Within r²SCAN, tetragonal Ti2MnIr in P4/mmm, No. 123 is found to have a bulk modulus of 226 GPa.
hexagonal WPN3 in P-6m2, No. 187 was studied in r2SCAN+rVV10, where its bulk modulus equals 360 GPa.